DFT results

| crystal | space group | case | method | remark | result |
|---|---|---|---|---|---|
| Mo2C | Pbcn | Sn on C's site | r2SCAN | - | Bader charge of Sn -0.10 e; magnetic moment of Sn 0 μB; relaxation volume 17.8 Å³; shortest Sn-Mo distance 2.48 Å; shortest Sn-C distance 2.75 Å |
| NiSi$_2$ | #225 | vacancy-assisted tin migration, occupying the Si lattice site, associated with a missing Si atom | r2SCAN | - | Bader charge of Sn (at the transition state) 0.59 e; magnetic moment of Sn (at the transition state) 0 μB; relaxation volume (at the transition state) 3.7 Å³; shortest Sn-Ni distance (at the transition state) 2.42 Å; shortest Sn-Si distance (at the transition state) 2.76 Å |
| an extra Sn atom in amorphous Si2N2O | - | charge +1, mean over cells' lowest sites | r2SCAN | a learned potential made the glass; the guest binds to a flaw of the glass in some cells | Bader charge of Sn 0.86 e; net spin moment 1 μB |
| bare, unpassivated (10$\bar{1}$0) GaN | - | Sn atom (bonded to 4 N, and to N of the surface) of intact adsorbed Sn(NMe2)4, surface concentration Γ = 1.01 nm⁻² | r²SCAN on r²SCAN+rVV10 geometries | - | Bader charge of Sn (ground state) 2.12 e; Bader charge of Sn (with the core hole, counting its charge) 2.28 e; adsorbate's gain of Bader electrons with the core hole (which overstates the charge transfer) 0.33 |
| Cu | #225 | (111) cleavage through a layer of substitutional Sn on Cu sites, Sn coverage 9.04 atoms nm⁻² or 1 per 2 primitive 1×1 cells, no net cell charge, cleavage through a 2.06 Å interlayer gap, Sn on the relaxed free surface after separation | r2SCAN | - | Bader charge of Sn 0.16 e; shortest Sn-Sn distance 2.527 Å; height of Sn above the outermost host atom 0.83 Å |
| Ta4N3 | I4/mmm | Sn on N's site, vacancy-ordered rock-salt structure, the lowest of the inequivalent sites | r2SCAN | - | Bader charge of Sn -1.06 e; magnetic moment of Sn 0 μB; relaxation volume 21.3 Å³; shortest Sn-Ta distance 2.50 Å; shortest Sn-N distance 3.10 Å |
| NbSi$_2$ | #180 | Sn$_\text{Nb}$ | r2SCAN | - | Bader charge of Sn 0.41 e; magnetic moment of Sn 0 μB; relaxation volume 8.1 Å³; shortest Sn-Si distance 2.73 Å; shortest Sn-Nb distance 3.23 Å |
| HfN | Fm-3m | Sn migration by the interstitial mechanism | r2SCAN | - | Bader charge of Sn (in the lowest state) -0.72 e; magnetic moment of Sn (in the lowest state) 0 μB; relaxation volume (in the lowest state) 33.0 Å³; shortest Sn-N distance (in the lowest state) 2.03 Å; shortest Sn-Hf distance (in the lowest state) 2.49 Å |